Simulation summary

PBEsol run on Cs1 K3 S5 Se1 (Cm) finished: hole mass (harmonic mean over directions) = 2.189 m_e, energy of mixing from CsK3Se6 and CsK3S6 in the Cm structure = -1.332 meV/atom
MACE-MPA-0 (machine-learned potential) run on Au1 K1 Na2 O2 (Pnnm), (001) slab, 4.0 Å thin film finished: surface energy = 0.36 J/m2
r2SCAN run on B2 TiRu, neutral Ti antisite on the Ru site (TiRu), supercell of 32 atoms finished: mean outward shift of the defect site's first shell of neighbours = 0.034 Å, largest shift of a host atom = 0.034 Å
PBE run on Ge1 Hf1 O8 Si1 Zr1 (I4̄) (remark: doubtful) finished: hole mass (harmonic mean over directions) = 1.508 m_e
PBE run on InBi (P4/nmm), Sn substituting for Bi, under +0.5% of biaxial strain in the (001) plane, 6.25% Sn finished: lattice constant a = 4.995 Å, lattice constant c = 4.964 Å, mean distance from the doped site to its 4 nearest neighbours = 3.202 Å, change in volume per atom = -0.702 %
PBE run on Fe1 Mo1 Si2 (P2₁) finished: net magnetic moment = 0.12 μB/atom
HSE06@PBE run on Ag1 I6 Li1 Re1 (R3), atomically thin sheet, 1L finished: calculated band gap = 1.79 eV
SevenNet-0 (machine-learned potential) run on GaAl3PAs3 (Cm), (010) surface, 6.0 Å film finished: surface energy = 0.64 J/m2
PBEsol run on B2NP (R3m), (11-20) surface, 4.3 Å film finished: surface energy = 1.11 J/m2
PBEsol run on Ti2IrCo2Al (Amm2), (010) surface, 3.8 Å film finished: work function = 4.14 eV
LDA run on Ga2 S1 Se1, neutral Se antisite on the S site (SeS) in a sheet, supercell of 48 atoms finished: calculated widest gap near the Fermi level = 1.634 eV, calculated gap between filled and empty levels = 1.634 eV
PET-OMAD-S (machine-learned potential) run on Al2 As4 Ga3 Sb1 (Imm2) finished: lowest optical phonon at the zone centre (negative if imaginary) = 52.56 cm⁻¹